DFT results

Crystal & Space group & Functional & Strain ε of the best symmetry-retaining coincidence lattice with InP(001) [%] & Misfit strain ε on the InP(001) substrate (optimal simple match with symmetry preserved) [%] & Strain ε at the optimal simple lattice match with InP(001) [%] \\
\hline
CuIn₃P₂S₂ & P4̄m2, no. 115 & r²SCAN & 2.4 & 2.4 & 2.4 \\